Calculated properties

Crystal & Space group & Case & Functional & Result \\
\hline
WMoPt2 & P4/mmm & - & SOGGA & density of states within about 0.2 eV of the Fermi level 0.833 states/eV per atom; mean Fermi velocity 4.200 10⁵ m/s \\
RbKLi2Se2 & P4mm & -3% biaxial strain in the (110) plane & r2SCAN & static dielectric constant 7.5 \\